| Crystal | System | Theory | Separation between the carbon atom and each of its 3 nearest silicon atoms [Å] | C–Si bond-stretching stiffness for each of the 3 Si atoms closest to C [eV/Å²] |
|---|---|---|---|---|
| beta-trisilicon tetranitride | substitutional carbon on the nitrogen site (C_N), N 2c site on the threefold axis, -1 charge state | r²SCAN | 1.73 | 22.5 |